Relaxed structures from a DFT study of Bi on B's site in BAs (F-43m)

They can include metastable forms and reference structures, such as a clean host or a free molecule. Learned potentials proposed many of the starting structures, and made any amorphous part.

A periodic cell (As128B127Bi, charge +2), relaxed in r2SCAN:
256
Lattice="-9.5691 9.5691 9.5691 9.5691 -9.5691 9.5691 9.5691 9.5691 -9.5691" pbc="T T T"
As 8.117 8.118 -8.118
B 9.577 7.102 -7.102
B 7.101 9.579 -7.102
As 8.364 5.924 -5.924
As 5.923 8.365 -5.924
B 4.782 4.784 -4.783
B 9.575 4.753 -4.753
B 7.169 7.17 -4.765
B 4.752 9.576 -4.753
As 3.587 3.588 -3.588
As 8.372 3.572 -3.571
As 13.144 3.595 -3.594
As 5.973 5.974 -3.576
As 10.762 5.978 -3.58
As 3.571 8.373 -3.572
As 8.369 8.37 -3.577
As 5.977 10.763 -3.58
As 3.594 13.146 -3.594
B 4.792 2.398 -2.397
B 9.569 2.384 -2.383
B 14.333 2.399 -2.398
B 2.396 4.793 -2.397
B 7.18 4.782 -2.388
B 11.957 4.787 -2.388
B 4.781 7.181 -2.389
B 9.569 7.176 -2.387
B 2.383 9.57 -2.384
B 7.175 9.57 -2.387
B 4.786 11.958 -2.388
B 2.398 14.334 -2.399
As 3.61 1.195 -1.195
As 8.374 1.193 -1.192
As 13.146 1.199 -1.199
As 1.194 3.611 -1.195
As 5.987 3.591 -1.194
As 10.762 3.588 -1.194
As 3.59 5.989 -1.194
As 8.373 5.981 -1.193
As 1.192 8.375 -1.193
As 5.98 8.374 -1.193
As 3.587 10.763 -1.194
As 1.198 13.147 -1.199
Bi -0.001 0 0
B 4.801 0 0
B 9.568 0 0
B 14.335 0 0
B 7.18 2.393 0
B 11.956 2.393 0.001
B 2.466 2.467 -0.009
B -0.001 4.802 0
B 4.815 4.816 -0.006
B 9.568 4.785 0.001
B 2.392 7.181 0
B 7.184 7.185 -0.001
B -0.001 9.569 0
B 4.783 9.569 0
B 2.392 11.957 0.001
B -0.001 14.336 0
As 3.61 -1.196 1.196
As 8.374 -1.193 1.193
As 13.145 -1.199 1.2
As 5.99 1.199 1.2
As 10.762 1.193 1.193
As 15.526 1.195 1.196
As -1.197 3.611 1.196
As 3.644 3.645 1.205
As 8.374 3.588 1.195
As 13.148 3.591 1.195
As 1.198 5.992 1.2
As 5.996 5.997 1.196
As 10.763 5.981 1.194
As -1.194 8.375 1.193
As 3.587 8.375 1.195
As 8.375 8.376 1.194
As 1.192 10.763 1.193
As 5.98 10.764 1.194
As -1.201 13.147 1.2
As 3.59 13.15 1.195
As 1.194 15.527 1.196
As 1.45 1.451 1.451
B 4.792 -2.398 2.398
B 9.569 -2.384 2.384
B 14.333 -2.399 2.399
B 7.18 -0.001 2.393
B 11.956 0 2.393
B 4.803 2.399 2.399
B 9.567 2.384 2.384
B 14.344 2.398 2.398
B -2.399 4.793 2.398
B 2.398 4.804 2.399
B 7.179 4.787 2.389
B 11.956 4.782 2.389
B -0.002 7.182 2.393
B 4.786 7.18 2.388
B 9.567 7.176 2.388
B -2.385 9.57 2.384
B 2.383 9.568 2.384
B 7.175 9.569 2.388
B -0.001 11.957 2.393
B 4.781 11.957 2.389
B -2.4 14.334 2.399
B 2.397 14.345 2.398
B 2.466 -0.01 2.467
B -0.011 2.467 2.467
As 3.587 -3.589 3.589
As 8.372 -3.572 3.572
As 13.144 -3.595 3.595
As 1.194 -1.196 3.612
As 5.987 -1.194 3.591
As 10.761 -1.195 3.588
As -1.197 1.195 3.612
As 3.644 1.204 3.645
As 8.374 1.195 3.588
As 13.148 1.194 3.591
As -3.59 3.588 3.589
As 1.203 3.645 3.645
As 5.991 3.595 3.595
As 10.764 3.572 3.572
As -1.195 5.989 3.592
As 3.593 5.993 3.595
As 8.374 5.978 3.581
As -3.573 8.374 3.572
As 1.194 8.375 3.588
As 5.977 8.375 3.581
As -1.196 10.763 3.588
As 3.571 10.765 3.572
As -3.596 13.145 3.595
As 1.193 13.15 3.591
B 4.782 -4.784 4.784
B 9.574 -4.753 4.753
B 2.397 -2.398 4.793
B 7.18 -2.389 4.783
B 11.957 -2.388 4.787
B -0.001 0 4.802
B 4.815 -0.007 4.816
B 9.568 0 4.785
B -2.399 2.398 4.793
B 2.398 2.399 4.804
B 7.179 2.388 4.787
B 11.956 2.389 4.783
B -4.785 4.784 4.784
B -0.008 4.816 4.816
B 4.784 4.785 4.786
B 9.561 4.753 4.753
B -2.39 7.181 4.783
B 2.387 7.18 4.787
B 7.17 7.171 4.777
B -4.754 9.576 4.754
B -0.001 9.569 4.785
B 4.752 9.563 4.753
B -2.389 11.958 4.787
B 2.388 11.957 4.783
As 8.364 -5.924 5.925
As 10.772 5.924 5.925
As -5.926 8.365 5.925
As 5.923 10.773 5.925
As 5.973 -3.576 5.975
As 10.762 -3.58 5.978
As 3.59 -1.194 5.989
As 8.373 -1.194 5.981
As 1.198 1.199 5.992
As 5.996 1.196 5.998
As 10.763 1.194 5.981
As -1.195 3.591 5.989
As 3.593 3.594 5.993
As 8.374 3.58 5.978
As -3.578 5.974 5.975
As 1.194 5.997 5.998
As 5.979 5.981 5.981
As -1.195 8.374 5.982
As 3.579 8.375 5.978
As 8.372 8.374 5.958
As -3.582 10.763 5.978
As 1.192 10.764 5.981
B 9.577 -7.102 7.103
B 9.558 7.102 7.103
B -7.104 9.579 7.103
B 7.101 9.56 7.103
B 7.169 -4.765 7.171
B 4.781 -2.389 7.181
B 9.569 -2.388 7.176
B 2.392 -0.001 7.182
B 7.184 -0.001 7.186
B -0.002 2.393 7.182
B 4.786 2.388 7.181
B 9.567 2.388 7.176
B -2.39 4.782 7.181
B 2.387 4.786 7.181
B 7.17 4.776 7.172
B -4.766 7.17 7.171
B -0.002 7.185 7.186
B 4.775 7.171 7.172
B -2.389 9.57 7.176
B 2.386 9.569 7.176
As 8.117 -8.118 8.119
As -8.12 8.119 8.119
As 5.923 -5.924 8.365
As 3.571 -3.572 8.374
As 8.369 -3.578 8.37
As 1.192 -1.193 8.376
As 5.98 -1.194 8.375
As -1.194 1.193 8.376
As 3.587 1.195 8.376
As 8.375 1.194 8.377
As -3.573 3.572 8.374
As 1.194 3.588 8.376
As 5.977 3.58 8.375
As -5.926 5.924 8.365
As -1.195 5.981 8.375
As 3.579 5.978 8.375
As 8.372 5.958 8.374
As -3.579 8.37 8.37
As 1.193 8.376 8.377
As 5.957 8.374 8.374
B 7.101 -7.102 9.579
B 4.752 -4.753 9.576
B 2.383 -2.384 9.571
B 7.175 -2.388 9.57
B -0.001 0 9.569
B 4.783 0 9.569
B -2.385 2.384 9.571
B 2.383 2.384 9.568
B 7.175 2.388 9.569
B -4.754 4.753 9.576
B -0.001 4.784 9.569
B 4.752 4.753 9.563
B -7.104 7.102 9.579
B 7.101 7.102 9.56
B -2.389 7.176 9.57
B 2.386 7.176 9.569
As 5.977 -3.58 10.764
As 3.587 -1.195 10.763
As 1.192 1.193 10.763
As 5.98 1.194 10.764
As -1.196 3.588 10.763
As 3.571 3.572 10.765
As 5.923 5.924 10.774
As -3.582 5.978 10.764
As 1.192 5.981 10.764
B 4.786 -2.388 11.958
B 2.392 0.001 11.957
B -0.001 2.393 11.957
B 4.781 2.389 11.958
B -2.389 4.787 11.958
B 2.388 4.782 11.957
As 3.594 -3.595 13.146
As 1.198 -1.199 13.147
As -1.2 1.199 13.147
As -3.596 3.595 13.146
As 1.193 3.591 13.15
As 3.59 1.194 13.15
B 2.398 -2.399 14.335
B -0.001 0 14.337
B -2.4 2.399 14.335
B 2.397 2.398 14.346
As 1.194 1.196 15.527

A periodic cell (As128B127Bi, charge +1, net moment 1 μB), relaxed in r2SCAN:
256
Lattice="-9.5691 9.5691 9.5691 9.5691 -9.5691 9.5691 9.5691 9.5691 -9.5691" pbc="T T T"
As 8.094 8.096 -8.096
B 9.572 7.101 -7.101
B 7.1 9.573 -7.101
As 8.367 5.924 -5.923
As 5.923 8.368 -5.923
B 4.782 4.783 -4.783
B 7.169 7.17 -4.766
B 9.572 4.75 -4.75
B 4.749 9.573 -4.75
As 3.586 3.588 -3.587
As 8.373 3.57 -3.57
As 13.145 3.594 -3.594
As 5.974 5.975 -3.577
As 10.762 5.978 -3.581
As 3.569 8.374 -3.57
As 8.369 8.37 -3.58
As 5.977 10.763 -3.581
As 3.593 13.146 -3.594
B 4.79 2.396 -2.395
B 9.569 2.382 -2.382
B 14.334 2.399 -2.399
B 2.395 4.791 -2.395
B 7.179 4.782 -2.388
B 11.956 4.788 -2.388
B 4.78 7.18 -2.388
B 9.568 7.177 -2.388
B 2.381 9.57 -2.382
B 7.175 9.569 -2.389
B 4.787 11.957 -2.388
B 2.398 14.336 -2.399
As 3.603 1.196 -1.196
As 8.374 1.192 -1.192
As 13.148 1.199 -1.198
As 1.195 3.604 -1.196
As 5.987 3.592 -1.194
As 10.762 3.588 -1.194
As 3.59 5.988 -1.194
As 8.373 5.982 -1.194
As 1.191 8.375 -1.192
As 5.98 8.374 -1.194
As 3.587 10.763 -1.194
As 1.198 13.15 -1.198
Bi -0.001 0.002 0
B 4.796 0 0
B 9.568 0 0
B 14.34 0 0
B 7.179 2.393 0
B 11.957 2.392 0.001
B 2.467 2.468 -0.003
B -0.001 4.797 0.001
B 4.818 4.819 -0.004
B 9.568 4.785 0.001
B 2.391 7.18 0
B 7.186 7.187 0
B -0.001 9.569 0
B 4.783 9.569 0
B 2.391 11.958 0.001
B -0.001 14.341 0
As 3.603 -1.197 1.197
As 8.374 -1.192 1.192
As 13.148 -1.199 1.199
As 5.987 1.199 1.199
As 10.762 1.192 1.193
As 15.533 1.196 1.197
As -1.198 3.604 1.197
As 3.645 3.646 1.201
As 8.374 3.588 1.195
As 13.149 3.592 1.195
As 1.198 5.989 1.199
As 5.998 5.999 1.195
As 10.763 5.982 1.195
As -1.193 8.375 1.192
As 3.586 8.375 1.195
As 8.376 8.377 1.195
As 1.191 10.763 1.192
As 5.98 10.764 1.195
As -1.2 13.15 1.199
As 3.59 13.151 1.194
As 1.195 15.534 1.197
As 1.474 1.475 1.476
B 4.79 -2.396 2.396
B 9.569 -2.382 2.383
B 14.335 -2.399 2.399
B 7.179 0 2.393
B 11.957 0 2.393
B 4.801 2.399 2.4
B 9.567 2.382 2.383
B 14.346 2.396 2.396
B -2.397 4.791 2.396
B 2.398 4.803 2.4
B 7.18 4.788 2.389
B 11.957 4.782 2.389
B -0.001 7.18 2.393
B 4.786 7.181 2.389
B 9.568 7.177 2.389
B -2.383 9.57 2.383
B 2.381 9.568 2.383
B 7.176 9.569 2.389
B -0.001 11.958 2.393
B 4.78 11.958 2.389
B -2.4 14.336 2.399
B 2.395 14.347 2.396
B 2.467 -0.004 2.469
B -0.005 2.468 2.469
As 3.587 -3.588 3.588
As 8.373 -3.57 3.57
As 13.145 -3.594 3.594
As 1.195 -1.197 3.605
As 5.987 -1.194 3.592
As 10.762 -1.195 3.588
As -1.198 1.196 3.605
As 3.645 1.2 3.646
As 8.374 1.195 3.588
As 13.149 1.194 3.592
As -3.589 3.588 3.588
As 1.199 3.646 3.646
As 5.991 3.594 3.595
As 10.763 3.57 3.57
As -1.195 5.988 3.592
As 3.593 5.992 3.594
As 8.374 5.978 3.582
As -3.571 8.374 3.571
As 1.193 8.375 3.588
As 5.976 8.375 3.582
As -1.196 10.763 3.588
As 3.569 10.764 3.57
As -3.595 13.146 3.595
As 1.193 13.151 3.592
B 4.782 -4.783 4.783
B 9.572 -4.75 4.75
B 2.395 -2.396 4.792
B 7.179 -2.388 4.782
B 11.956 -2.389 4.788
B -0.001 0 4.797
B 4.818 -0.004 4.82
B 9.568 0 4.785
B -2.397 2.396 4.792
B 2.398 2.399 4.803
B 7.18 2.389 4.788
B 11.957 2.388 4.782
B -4.784 4.783 4.783
B -0.005 4.819 4.82
B 4.785 4.786 4.787
B 9.564 4.75 4.75
B -2.389 7.181 4.782
B 2.387 7.181 4.788
B 7.172 7.173 4.778
B -4.751 9.573 4.751
B -0.001 9.569 4.785
B 4.749 9.565 4.75
B -2.39 11.957 4.788
B 2.387 11.958 4.782
As 8.367 -5.923 5.924
As 10.769 5.924 5.924
As -5.925 8.369 5.924
As 5.922 10.77 5.924
As 5.974 -3.577 5.975
As 10.762 -3.581 5.978
As 3.59 -1.194 5.988
As 8.373 -1.194 5.982
As 1.198 1.199 5.989
As 5.998 1.195 6
As 10.763 1.194 5.982
As -1.195 3.591 5.988
As 3.593 3.594 5.993
As 8.374 3.581 5.978
As -3.578 5.975 5.975
As 1.194 5.999 6
As 5.98 5.981 5.982
As -1.195 8.375 5.982
As 3.58 8.375 5.978
As 8.371 8.373 5.965
As -3.583 10.763 5.978
As 1.193 10.764 5.982
B 9.572 -7.101 7.101
B 9.564 7.101 7.101
B -7.102 9.573 7.101
B 7.099 9.565 7.101
B 7.169 -4.767 7.17
B 4.78 -2.388 7.181
B 9.568 -2.389 7.177
B 2.391 0 7.181
B 7.186 -0.001 7.187
B -0.001 2.392 7.181
B 4.786 2.389 7.181
B 9.568 2.389 7.177
B -2.389 4.782 7.181
B 2.387 4.787 7.181
B 7.172 4.778 7.174
B -4.768 7.17 7.17
B -0.002 7.187 7.187
B 4.776 7.173 7.174
B -2.39 9.569 7.177
B 2.388 9.569 7.177
As 8.093 -8.094 8.094
As -8.096 8.095 8.095
As 5.922 -5.923 8.369
As 3.569 -3.57 8.375
As 8.369 -3.58 8.371
As 1.191 -1.192 8.375
As 5.98 -1.194 8.375
As -1.193 1.192 8.375
As 3.586 1.195 8.375
As 8.376 1.194 8.377
As -3.571 3.57 8.374
As 1.193 3.587 8.375
As 5.976 3.581 8.375
As -5.925 5.924 8.369
As -1.195 5.981 8.375
As 3.58 5.978 8.375
As 8.371 5.965 8.373
As -3.582 8.37 8.371
As 1.193 8.377 8.377
As 5.964 8.373 8.373
B 7.1 -7.101 9.574
B 4.749 -4.75 9.574
B 2.381 -2.382 9.57
B 7.175 -2.389 9.57
B -0.001 0 9.569
B 4.783 0 9.57
B -2.383 2.382 9.57
B 2.381 2.382 9.569
B 7.175 2.389 9.569
B -4.751 4.75 9.573
B -0.001 4.784 9.569
B 4.749 4.75 9.565
B -7.102 7.101 9.573
B 7.1 7.101 9.565
B -2.39 7.177 9.57
B 2.388 7.176 9.569
As 5.976 -3.581 10.764
As 3.587 -1.195 10.764
As 1.191 1.192 10.764
As 5.98 1.194 10.764
As -1.196 3.588 10.764
As 3.569 3.57 10.764
As 5.923 5.924 10.77
As -3.583 5.978 10.763
As 1.193 5.981 10.764
B 4.786 -2.389 11.958
B 2.391 0 11.958
B -0.001 2.392 11.958
B 4.78 2.388 11.958
B -2.39 4.787 11.958
B 2.387 4.782 11.958
As 3.593 -3.594 13.147
As -1.2 1.199 13.15
As -3.595 3.594 13.146
As 1.198 -1.199 13.15
As 3.59 1.194 13.151
As 1.193 3.592 13.151
B 2.398 -2.399 14.336
B -0.001 0 14.342
B -2.4 2.399 14.336
B 2.395 2.396 14.347
As 1.195 1.197 15.535

A periodic cell (As128B127Bi), relaxed in r2SCAN:
256
Lattice="-9.5691 9.5691 9.5691 9.5691 -9.5691 9.5691 9.5691 9.5691 -9.5691" pbc="T T T"
As 8.073 8.074 -8.072
B 9.569 7.102 -7.099
B 7.101 9.57 -7.099
As 8.371 5.926 -5.923
As 5.924 8.372 -5.923
B 4.783 4.784 -4.781
B 7.17 7.171 -4.766
B 9.571 4.749 -4.746
B 4.748 9.572 -4.746
As 3.587 3.588 -3.586
As 8.375 3.57 -3.567
As 13.147 3.594 -3.592
As 5.976 5.977 -3.576
As 10.763 5.978 -3.581
As 3.569 8.376 -3.567
As 8.371 8.372 -3.582
As 5.977 10.764 -3.581
As 3.593 13.148 -3.592
B 4.79 2.395 -2.392
B 9.569 2.382 -2.379
B 14.337 2.4 -2.398
B 2.394 4.791 -2.392
B 7.18 4.782 -2.386
B 11.957 4.789 -2.387
B 4.781 7.181 -2.386
B 9.569 7.178 -2.388
B 2.381 9.571 -2.379
B 7.177 9.57 -2.388
B 4.788 11.958 -2.387
B 2.399 14.338 -2.397
As 3.597 1.199 -1.196
As 8.374 1.193 -1.19
As 13.152 1.199 -1.196
As 1.198 3.598 -1.196
As 5.987 3.593 -1.192
As 10.764 3.588 -1.193
As 3.592 5.988 -1.192
As 8.375 5.983 -1.193
As 1.192 8.376 -1.19
As 5.982 8.376 -1.193
As 3.587 10.765 -1.193
As 1.198 13.154 -1.196
Bi 0 0.002 0.002
B 4.792 0.001 0.002
B 9.569 0.001 0.002
B 14.347 0.001 0.002
B 7.179 2.393 0.001
B 11.959 2.393 0.002
B 2.468 2.469 0.001
B 0 4.793 0.002
B 4.821 4.822 -0.001
B 9.569 4.786 0.002
B 2.392 7.18 0.001
B 7.188 7.189 0.001
B 0 9.57 0.002
B 4.785 9.57 0.002
B 2.392 11.96 0.002
B 0 14.348 0.002
As 3.597 -1.197 1.2
As 8.374 -1.19 1.193
As 13.152 -1.197 1.2
As 5.986 1.199 1.2
As 10.764 1.193 1.193
As 15.541 1.199 1.2
As -1.198 3.598 1.2
As 3.645 3.646 1.199
As 8.374 3.588 1.196
As 13.151 3.593 1.196
As 1.198 5.987 1.2
As 6 6.001 1.196
As 10.764 5.983 1.197
As -1.192 8.376 1.193
As 3.587 8.375 1.196
As 8.378 8.379 1.196
As 1.192 10.765 1.193
As 5.982 10.765 1.197
As -1.198 13.154 1.2
As 3.592 13.152 1.196
As 1.198 15.542 1.2
As 1.497 1.497 1.498
B 4.79 -2.393 2.396
B 9.569 -2.38 2.383
B 14.337 -2.398 2.401
B 7.179 0.001 2.393
B 11.959 0.001 2.394
B 4.801 2.4 2.401
B 9.569 2.382 2.383
B 14.348 2.395 2.396
B -2.394 4.791 2.396
B 2.399 4.802 2.401
B 7.181 4.789 2.391
B 11.958 4.782 2.39
B 0 7.18 2.393
B 4.788 7.182 2.391
B 9.569 7.178 2.392
B -2.381 9.571 2.383
B 2.381 9.57 2.383
B 7.177 9.57 2.392
B 0 11.96 2.394
B 4.781 11.959 2.39
B -2.399 14.338 2.401
B 2.394 14.349 2.396
B 2.468 0.001 2.47
B 0 2.469 2.47
As 3.587 -3.586 3.589
As 8.375 -3.568 3.57
As 13.147 -3.592 3.595
As 1.198 -1.197 3.599
As 5.987 -1.193 3.593
As 10.764 -1.193 3.589
As -1.198 1.199 3.599
As 3.645 1.199 3.646
As 8.374 1.196 3.589
As 13.151 1.195 3.593
As -3.587 3.588 3.589
As 1.198 3.646 3.646
As 5.991 3.594 3.595
As 10.763 3.57 3.57
As -1.194 5.988 3.593
As 3.593 5.993 3.595
As 8.375 5.978 3.584
As -3.569 8.376 3.57
As 1.194 8.375 3.589
As 5.977 8.376 3.584
As -1.194 10.765 3.589
As 3.569 10.764 3.57
As -3.593 13.148 3.595
As 1.194 13.152 3.593
B 9.571 -4.746 4.749
B 9.567 4.749 4.749
B -4.748 9.572 4.749
B 4.748 9.568 4.749
B 4.783 -4.782 4.784
B 2.394 -2.393 4.792
B 7.18 -2.387 4.783
B 11.957 -2.388 4.79
B 0 0.001 4.793
B 4.821 -0.001 4.823
B 9.569 0.001 4.786
B -2.394 2.395 4.792
B 2.399 2.4 4.803
B 7.181 2.39 4.79
B 11.958 2.389 4.783
B -4.783 4.784 4.784
B -0.002 4.823 4.823
B 4.786 4.787 4.788
B -2.388 7.181 4.782
B 2.389 7.182 4.79
B 7.175 7.176 4.78
B 0 9.57 4.786
B -2.389 11.958 4.79
B 2.388 11.959 4.783
As 8.371 -5.923 5.926
As 10.767 5.926 5.926
As -5.924 8.372 5.926
As 5.924 10.768 5.926
As 5.976 -3.576 5.977
As 10.763 -3.581 5.979
As 3.592 -1.193 5.989
As 8.375 -1.194 5.984
As 1.198 1.199 5.987
As 6 1.195 6.002
As 10.764 1.196 5.984
As -1.194 3.593 5.989
As 3.593 3.594 5.993
As 8.375 3.583 5.979
As -3.578 5.977 5.977
As 1.194 6.001 6.002
As 5.982 5.983 5.984
As -1.195 8.376 5.984
As 3.582 8.376 5.979
As 8.371 8.372 5.974
As -3.582 10.764 5.979
As 1.195 10.765 5.984
B 9.569 -7.1 7.103
B 9.569 7.102 7.103
B -7.101 9.57 7.103
B 7.101 9.57 7.103
B 7.17 -4.767 7.172
B 4.781 -2.387 7.182
B 9.569 -2.389 7.179
B 2.392 0.001 7.181
B 7.188 0.001 7.19
B 0 2.393 7.181
B 4.788 2.39 7.183
B 9.569 2.391 7.179
B -2.388 4.782 7.182
B 2.389 4.789 7.183
B 7.175 4.78 7.177
B -4.768 7.171 7.172
B 0 7.189 7.19
B 4.779 7.176 7.177
B -2.39 9.57 7.179
B 2.39 9.57 7.179
As 8.073 -8.072 8.074
As -8.074 8.075 8.076
As 5.924 -5.923 8.373
As 3.569 -3.568 8.377
As 8.371 -3.582 8.373
As 1.192 -1.19 8.376
As 5.982 -1.194 8.376
As -1.192 1.193 8.376
As 3.587 1.196 8.376
As 8.378 1.196 8.379
As -3.569 3.57 8.377
As 1.194 3.588 8.376
As 5.977 3.583 8.377
As -5.924 5.926 8.373
As -1.195 5.983 8.376
As 3.582 5.978 8.377
As 8.371 5.973 8.373
As -3.583 8.372 8.373
As 1.195 8.379 8.379
As 5.972 8.372 8.373
B 7.101 -7.1 9.571
B 4.748 -4.746 9.573
B 2.381 -2.38 9.571
B 7.177 -2.389 9.571
B 0 0.001 9.571
B 4.785 0.001 9.571
B -2.381 2.382 9.571
B 2.381 2.382 9.57
B 7.177 2.391 9.571
B -4.748 4.749 9.573
B 4.748 4.749 9.569
B 0 4.786 9.571
B -7.101 7.102 9.571
B 7.101 7.102 9.571
B -2.39 7.178 9.571
B 2.39 7.178 9.571
As 5.977 -3.581 10.765
As 3.587 -1.193 10.766
As 1.192 1.193 10.765
As 5.982 1.196 10.765
As -1.194 3.588 10.766
As 3.569 3.57 10.765
As 5.925 5.926 10.769
As -3.582 5.979 10.765
As 1.195 5.983 10.765
B 4.788 -2.388 11.959
B 2.392 0.001 11.961
B 0 2.393 11.961
B 4.781 2.389 11.96
B -2.389 4.789 11.959
B 2.388 4.782 11.96
As 3.593 -3.592 13.148
As -3.593 3.594 13.148
As 1.198 -1.197 13.154
As -1.198 1.199 13.154
As 3.592 1.195 13.153
As 1.194 3.593 13.153
B 2.399 -2.398 14.339
B 0 0.001 14.348
B -2.399 2.4 14.339
B 2.394 2.395 14.35
As 1.198 1.199 15.543
